| compound | space group | system | theory | binding energy Eb of one inserted Pd atom [eV] | partial atomic volume of a single added Pd atom [Å³] | change in total magnetic moment of the cell on adding one Pd atom [μ_B] |
|---|---|---|---|---|---|---|
| La2ZnO4 | No. 62 | Pd_i | r²SCAN | -1.24 | 8.8 | 0.00 |
| ordered Mg0.25Hg0.75Te | No. 215 | Pd_i | r2SCAN+rVV10 | -0.62 | -2.5 | 0.00 |